La3SbSe2 (space group #71); r2SCAN+rVV10; density 6.35 g/cm³; energy above competing phases 8 meV/atom; cohesive energy 5.50 eV/atom; states at Fermi level 0.49 per eV per atom
A15 Mo3Al (space group #223); r²SCAN; energy of the cheapest swap of two unlike atoms 2.48 eV
Ba2SiS4 (space group Pnma); r²SCAN; density 3.85 g/cm³; energy above competing phases 8 meV/atom; cohesive energy 4.83 eV/atom [experimental value: density 3.936 g/cm³ (orthorhombic, single crystal, X-ray density)]
NbGaGe (space group #43), (101) slab; r²SCAN; surface energy 1.71 J/m²
Al2Sn2O7 (space group #15); derived from HSE06, and from the study of self-trapping (r2SCAN, with the carrier's self-interaction removed), with any spin-orbit correction; calculated band gap, with any spin-orbit shift, less the depth of the self-trapped hole's level 1.93 eV
Ti2Al3C4 (space group #194); r²SCAN; shear modulus 156 GPa; Young's modulus 374 GPa
Sr15SnNb8O24N8 (space group #8); r²SCAN; energy of formation -2.62 eV per atom
antiperovskite Mn3ZnN (space group #221), (100) slab, slab: large; RPBE; adsorption energy of C by RPBE 1.78 eV; adsorption energy of O by RPBE -0.38 eV; adsorption energy of C less that of O by RPBE 2.16 eV
Cu5Au4Al (space group #83), (100) slab; r²SCAN; work function 4.59 eV
YFe2Si2 (space group I4/mmm); PBEsol; net moment 0.00 μB per atom
C15b MgCu4Sn; r²SCAN; volume 14.2 Å³ per atom
Ca4MgFe8O17 (space group #1); r2SCAN+U+rVV10; volume 11.6 Å³ per atom
Fe8O9 (space group #2), (20-3) slab; r2SCAN+U; adsorption energy of H on an anion -0.82 eV
AgCu2AsSe4 (space group #121), (103) slab; r2SCAN+rVV10; surface energy 0.50 J/m²
Zr5PdSb3 (space group #193), (10-10) slab; r²SCAN; surface energy 1.20 J/m²
Ag2MgGeTe4 (space group I-4), (103) surface; r2SCAN+rVV10; surface energy 0.48 J/m²
CaYBiSe4 (space group P2/m); r2SCAN+rVV10; bulk modulus 45 GPa
MnPt5 (space group #65); r²SCAN; energy of the cheapest swap of two unlike atoms 0.67 eV
Dy4HgSe2 (space group #139); r2SCAN+rVV10; shear modulus 39 GPa; Young's modulus 99 GPa
CaLaAlO4 (space group #107); r2SCAN+rVV10; shear modulus 93 GPa; Young's modulus 237 GPa
Li2Cd3O4 (space group #166); r²SCAN; volume 11.4 Å³ per atom
TbSnGe (space group #63); r²SCAN; energy of formation -0.70 eV per atom
Sc2IrO6 (space group #150); r²SCAN; calculated least direct gap 0.94 eV
Mg2GaPN4 (space group #7), (010) slab, atoms: as cut, against: CdTe; band alignment in G0W0 (on r2SCAN's bands); ionisation energy by G0W0 6.53 eV; electron affinity by G0W0 1.05 eV; barrier for electrons from CdTe by G0W0 3.44 eV; barrier for holes from CdTe by G0W0 0.24 eV; limiting barrier from CdTe by G0W0 0.24 eV
Ba8Sr7Bi8In8IrO48 (space group P1); PBEsol (remark: the magnetic order is undecided); net moment 0.03 μB per atom
CdIn2SiAs4 (space group #82); r2SCAN+rVV10; net moment 0.00 μB per atom
Pr2MgIr2 (space group #71); r²SCAN; energy of formation -0.64 eV per atom
Zr6ON2 (space group #58), (213) slab; r²SCAN; surface energy 2.05 J/m²
Ag2MgSiTe4 (space group #121); the study of doping limits (r2SCAN+rVV10, against HSE06's band edges); n-type doping limit below the conduction-band bottom 0.877 eV; p-type doping limit above the valence-band top 0.11 eV
2H-SiC; HSE06 with spin-orbit coupling where it matters, over all directions; mean electron mass 0.34 electron masses [experimental value: SiC (phase not stated): electron mass 0.6 m_e (mean value)]
HoPtGe (space group #62); r²SCAN; energy of formation -1.24 eV per atom
Ni3Si (space group #221), (211) slab, spin-restricted; r²SCAN; surface energy 2.45 J/m²